First-principles data

r2SCAN+rVV10 run on antipolar orthorhombic (Pbca) ZrO2 with Nd on 6.25% of the cation sites and compensating vacancies on 1.56% of the O sites, clamped to the polar phase's (111) plane at +2% biaxial strain, in its own lowest orientation, one quasi-random Zr30Nd2O63 cell finished: mean Bader net atomic charge on neodymium = 2.21 e, mean Bader net atomic charge on zirconium = 2.69 e, mean Bader net atomic charge on oxygen = -1.35 e